Simulation summary

r2SCAN gives Co6HfGe4Si2 (P-6m2) (under biaxial strain of +2% in the (11-20) plane) a strain perpendicular to the (11-20) plane of -1.219 %.
r2SCAN predicts that the indium yttrium scandium nitride In4YSc3N8 (P3m1) (under biaxial strain of -3% in the (11-20) plane) has a strain perpendicular to the (11-20) plane of 3.512 %.